DFT results

## SnSi5Ge6 (P2), As_Ge (next to 3 Si and 1 Sn), 1 in 12
r²SCAN results
lattice parameter a: 5.677 Å
length of lattice vector b: 5.632 Å
c lattice constant: 8.872 Å
average of the 4 shortest interatomic distances from the doping site: 2.497 Å
volumetric strain based on volume per atom: 0.097 %

## Cd3ZnS3Te (P3m1), Au_Zn, 1 in 4
r²SCAN results
lattice parameter a: 4.196 Å
c lattice constant: 13.91 Å
average of the 4 shortest interatomic distances from the doping site: 2.753 Å
volumetric strain based on volume per atom: 0.621 %

## TaIr (Pmma), V substituting for Ir (site 1 of 2), 1 in 12
r²SCAN results
lattice parameter a: 13.73 Å
length of lattice vector b: 2.905 Å
c lattice constant: 4.786 Å
average of the 12 shortest interatomic distances from the doping site: 2.856 Å
volumetric strain based on volume per atom: 0.317 %

## ScBi3S6 (R-3)
GGA-PBEsol results
lattice parameter a: 11.57 Å
c lattice constant: 13.27 Å

## H2CuSeO5 (P-1), S_O (site 5 of 5), 1 in 20
GGA-PBEsol results
lattice parameter a: 5.205 Å
length of lattice vector b: 5.582 Å
c lattice constant: 7.759 Å
mean dopant–nearest-neighbour distance: 2.120 Å
volumetric strain based on volume per atom: 4.262 %

## FeAsO4 (C2), Co substituting for Fe, 1 in 4
GGA-PBEsol results
lattice parameter a: 7.366 Å
length of lattice vector b: 7.889 Å
c lattice constant: 5.208 Å
average of the 4 shortest interatomic distances from the doping site: 1.835 Å
volumetric strain based on volume per atom: -2.330 %

## Ba2CrNbO6 (Fm-3m), Zn_Cr, 1 in 4
r²SCAN results
remark: not the ground state
lattice parameter a: 8.069 Å
average of the 6 shortest interatomic distances from the doping site: 2.095 Å
volumetric strain based on volume per atom: 0.578 %

## BGe11N16 (P1)
r²SCAN results
lattice parameter a: 5.843 Å
length of lattice vector b: 8.081 Å
c lattice constant: 8.116 Å

## Mg2NiAg (Fm-3m), Cu_Ag, 1 in 8
r²SCAN results
lattice parameter a: 6.308 Å
average of the 8 shortest interatomic distances from the doping site: 2.675 Å
volumetric strain based on volume per atom: -1.126 %

## MgCdZn2Te4 (R3m)
r²SCAN results
lattice parameter a: 4.454 Å
c lattice constant: 43.99 Å

## In5GaSe6 (P3m1), Al_In (site 2 of 5), 1 in 20
r2SCAN+D3(BJ) results
lattice parameter a: 3.964 Å
c lattice constant: 25.11 Å
average of the 4 shortest interatomic distances from the doping site: 2.502 Å
volumetric strain based on volume per atom: -0.703 %

## ZrMnGe2 (P4/nmm), vanadium replacing manganese, 1 in 8
r²SCAN results
remark: doubtful
lattice parameter a: 3.796 Å
c lattice constant: 9.602 Å
average of the 8 shortest interatomic distances from the doping site: 2.612 Å

## Ru3NiAl4 (I4/mmm)
GGA-PBEsol results
lattice parameter a: 4.163 Å
c lattice constant: 11.84 Å

## indium sesquitelluride (I41md), Ga_In, 1 in 12
r²SCAN results
lattice parameter a: 8.136 Å
c lattice constant: 12.63 Å
average of the 4 shortest interatomic distances from the doping site: 2.652 Å
volumetric strain based on volume per atom: -1.400 %

## L10 VIr (P4/mmm), Ga_Ir, 12.5% Ga
r²SCAN results
lattice parameter a: 2.707 Å
c lattice constant: 3.719 Å
average of the 12 shortest interatomic distances from the doping site: 2.692 Å
volumetric strain based on volume per atom: -0.159 %

## KBa3Nb4O12 (P4/mmm), N_O (site 3 of 3), 1 in 24
r²SCAN results
lattice parameter a: 5.768 Å
c lattice constant: 8.149 Å
average of the 2 shortest interatomic distances from the doping site: 1.970 Å
volumetric strain based on volume per atom: 0.133 %

## Hg3SSeTe (Imm2)
r²SCAN results
lattice parameter a: 4.425 Å
length of lattice vector b: 4.426 Å
c lattice constant: 18.59 Å
density: 7.668 g/cm3
mean nearest-neighbor separation: 2.668 Å
average bond length from Hg to its 4 closest atoms: 2.704 Å

## Ba2AgSbO6 (I4/m)
HSE results
lattice parameter a: 5.585 Å
c lattice constant: 9.305 Å

## KBa2O6I (R-3), Sr substituting for K, 1 in 4
r²SCAN results
lattice parameter a: 6.200 Å
c lattice constant: 14.74 Å
average of the 6 shortest interatomic distances from the doping site: 2.427 Å
volumetric strain based on volume per atom: 0.505 %

## pyrite-type palladium diselenide, In_Pd, 1 in 8
r²SCAN results
lattice parameter a: 6.304 Å
average of the 6 shortest interatomic distances from the doping site: 2.802 Å
volumetric strain based on volume per atom: 3.311 %

## Pt2Ge (P31m)
r²SCAN results
lattice parameter a: 6.718 Å
c lattice constant: 3.564 Å

## FrLuS2, (11-20) surface slab, about 8 Å thick (on the ordered crystal's own axes)
GGA-PBEsol results
lattice parameter a: 6.873 Å
length of lattice vector b: 8.370 Å
mean nearest-neighbor separation: 2.794 Å
thickness t measured between outermost atomic centres: 6.998 Å

## InGa3N2Sb2 (Cm)
r²SCAN results
lattice parameter a: 12.29 Å
length of lattice vector b: 3.836 Å
c lattice constant: 6.812 Å
density: 6.244 g/cm3
mean nearest-neighbor separation: 2.166 Å
β angle of the conventional unit cell: 99.44 deg

## VIrAl2 (Fm-3m), Pd substituting for Ir, 1 in 8
r²SCAN results
lattice parameter a: 6.077 Å
average of the 8 shortest interatomic distances from the doping site: 2.672 Å
volumetric strain based on volume per atom: 0.296 %